DFT results

Q: What does HSE06 give for tungsten substituting for hafnium in HZO (HfZrO4) (space group Pc) (polar orthorhombic phase, Hf and Zr in alternate (001) planes, charge +1, spin 1/2, about C1 symmetry, nucleus: W with 7 O at 1.93 to 2.21 Å, part of the defect and with the most spin) (remark: transition-metal guests' couplings missed their lab check; much of the isotropic part may be the PAW potential's error; the PAW potential made test molecules' isotropic parts too large; the orbital term is left out, and may be large; the isotropic part lacks core polarization; in a test radical the isotropic part was over 25% off the all-electron value)?
A: The isotropic ¹⁸³W hyperfine coupling a is -175 MHz.